Computed values

compound & space group & functional & volume [Å³/atom] \\
\hline
BaRu2O6 & P63/mmc & r2SCAN & 14.4 \\